Calculated properties

Formula  Symmetry  Method  Result
WLi2Si2O7  P-1  r2SCAN+U shifted to the HSE06 gap  principal refractive index at 589 nm (23° from b) 1.78; refractive index at 55° from [001] at a wavelength of 589 nm 1.85; index of refraction at 41° to the a-axis for a wavelength of 589 nm 1.86
ordered TaIrSn0.5Si0.5  Pm  r2SCAN shifted to the HSE06 gap  n_b(589 nm) 4.68; index of refraction at 8° to the a-axis for a wavelength of 589 nm 4.69; principal refractive index at 589 nm (axis nearly normal to the ab plane) 4.73
ordered K0.5Li0.5Br  Cmcm  r2SCAN+rVV10 shifted to the HSE06 gap  index of refraction along a at a wavelength of 589 nm 1.69; n_b(589 nm) 1.69; c-axis refractive index at 589 nm 1.68
CrBaKCl6  P-31c  r2SCAN+U+rVV10 shifted to the HSE06 gap  n_⊥c (λ = 589 nm) 1.77; c-axis refractive index at 589 nm 1.74
chromium oxide trifluoride (CrOF3)  P4_1  r2SCAN+U shifted to the HSE06 gap  n_⊥c (λ = 589 nm) 1.88; c-axis refractive index at 589 nm 1.86
EuRbAsS3  P2_1/c  r2SCAN+rVV10 shifted to the HSE06 gap  principal refractive index at 589 nm (axis close to the bc-plane normal) 2.50; refractive index at 7° from [001] at a wavelength of 589 nm 2.82; n_b(589 nm) 2.93
PuRb2F6  P-3m1  r2SCAN shifted to the HSE06 gap  n_⊥c (λ = 589 nm) 1.52; c-axis refractive index at 589 nm 1.48
Ba2CaNpO6  P21/c  r2SCAN shifted to the HSE06 gap  n_b(589 nm) 1.98; principal refractive index at 589 nm (axis nearly normal to the ab plane) 1.98; index of refraction at 9° to the a-axis for a wavelength of 589 nm 1.99
ZnEu2O2BrCl  I4mm  r2SCAN shifted to the HSE06 gap  n_⊥c (λ = 589 nm) 2.08; c-axis refractive index at 589 nm 2.22
C5H17N2NaO11P2  P-1  r2SCAN+rVV10 shifted to the HSE06 gap  principal refractive index at 589 nm (18° from b) 1.54; refractive index at 25° from [001] at a wavelength of 589 nm 1.64; index of refraction at 31° to the a-axis for a wavelength of 589 nm 1.65
Au3P11  Cm  r2SCAN shifted to the HSE06 gap  principal refractive index at 589 nm (axis close to the bc-plane normal) 4.72; n_b(589 nm) 4.74; refractive index at 6° from [001] at a wavelength of 589 nm 5.04
SnSc2Rb2S6  C2/m  r2SCAN+rVV10 shifted to the HSE06 gap  refractive index at 589 nm normal to the ab plane 2.26; n_b(589 nm) 2.57; index of refraction along a at a wavelength of 589 nm 2.58
digallium pentatelluride (Ga2Te5)  C2/m  r2SCAN+rVV10 shifted to the HSE06 gap  index of refraction at 58° to the a-axis for a wavelength of 589 nm 3.24; refractive index at 22° from [001] at a wavelength of 589 nm 5.21; n_b(589 nm) 6.27
Ag2Cs3HP4O14  P-1  r2SCAN shifted to the HSE06 gap  principal refractive index at 589 nm (46° from b) 1.60; refractive index at 31° from [001] at a wavelength of 589 nm 1.72; index of refraction along a at a wavelength of 589 nm 2.96
Sn3NaSbTe5  R3m  r2SCAN+rVV10 shifted to the HSE06 gap  n_⊥c (λ = 589 nm) 5.09; c-axis refractive index at 589 nm 6.09
BaMnSe3  C2/c  r2SCAN+rVV10 shifted to the HSE06 gap  refractive index at 20° from [001] at a wavelength of 589 nm 3.36; n_b(589 nm) 2.83; index of refraction at 27° to the a-axis for a wavelength of 589 nm 2.98
MnGe4Se5  I4  r2SCAN shifted to the HSE06 gap  n_⊥c (λ = 589 nm) 5.58; c-axis refractive index at 589 nm 4.96
V2TaAg2Se6  C2/m  r2SCAN shifted to the HSE06 gap  principal refractive index at 589 nm (44° from b) 2.84; index of refraction at 44° to the a-axis for a wavelength of 589 nm 2.93; refractive index at 5° from [001] at a wavelength of 589 nm 3.39
CsRbPbCl4  I4mm  r2SCAN+rVV10 shifted to the HSE06 gap  n_⊥c (λ = 589 nm) 1.86; c-axis refractive index at 589 nm 1.79
Cu2Pb2Br7  C2/m  r2SCAN+rVV10 shifted to the HSE06 gap  index of refraction at 13° to the a-axis for a wavelength of 589 nm 0.33; refractive index at 22° from [001] at a wavelength of 589 nm 1.88; n_b(589 nm) 2.08
OsCs2S4  P2_1/m  r2SCAN+rVV10 shifted to the HSE06 gap  n(589 nm, E nearly ⊥ ac) 2.35; principal refractive index at 589 nm (axis nearly normal to the ab plane) 2.65; index of refraction at 3° to the a-axis for a wavelength of 589 nm 2.90
AuLaSrSe3  P2_1/m  r2SCAN+rVV10 shifted to the HSE06 gap  refractive index at 589 nm normal to the ab plane 2.81; n_b(589 nm) 2.85; index of refraction along a at a wavelength of 589 nm 3.09
Y2CeCs3Se6  C2/m  r2SCAN+rVV10 shifted to the HSE06 gap  refractive index at 589 nm normal to the ab plane 2.09; n_b(589 nm) 2.15; index of refraction along a at a wavelength of 589 nm 2.15
RbYZnS3  Cmcm  r2SCAN+rVV10 shifted to the HSE06 gap  index of refraction along a at a wavelength of 589 nm 2.28; n_b(589 nm) 2.16; c-axis refractive index at 589 nm 2.28
SrTbCuTe3  Cmcm  r2SCAN+rVV10 shifted to the HSE06 gap  index of refraction along a at a wavelength of 589 nm 3.28; n_b(589 nm) 3.33; c-axis refractive index at 589 nm 3.34
C8H8N2O4  P-1  r2SCAN+rVV10 shifted to the HSE06 gap  principal refractive index at 589 nm (axis close to the bc-plane normal) 1.50; refractive index at 47° from [001] at a wavelength of 589 nm 1.94; principal refractive index at 589 nm (34° from b) 2.50
Pu2MgI6  C2/m  r2SCAN+rVV10 shifted to the HSE06 gap  n_b(589 nm) 1.09; refractive index at 40° from [001] at a wavelength of 589 nm 1.89; index of refraction at 22° to the a-axis for a wavelength of 589 nm 2.18
CuPbKCl6  C2  r2SCAN+rVV10 shifted to the HSE06 gap  refractive index at 23° from [001] at a wavelength of 589 nm 2.07; index of refraction at 29° to the a-axis for a wavelength of 589 nm 2.26; n_b(589 nm) 2.49
C11H18O3S2  P2_1  r2SCAN+rVV10 shifted to the HSE06 gap  refractive index at 19° from [001] at a wavelength of 589 nm 1.68; n_b(589 nm) 1.69; index of refraction at 29° to the a-axis for a wavelength of 589 nm 1.71
indium selenide chloride (InSeCl)  P2_1/c  r2SCAN+rVV10 shifted to the HSE06 gap  index of refraction at 9° to the a-axis for a wavelength of 589 nm 2.36; principal refractive index at 589 nm (axis nearly normal to the ab plane) 2.43; n_b(589 nm) 2.46
SnBi2S4  R-3m  r2SCAN shifted to the HSE06 gap with spin–orbit coupling  n_⊥c (λ = 589 nm) 4.53; c-axis refractive index at 589 nm 4.63
Ca2AsI  R-3m  r2SCAN+rVV10 shifted to the HSE06 gap  n_⊥c (λ = 589 nm) 2.65; c-axis refractive index at 589 nm 2.59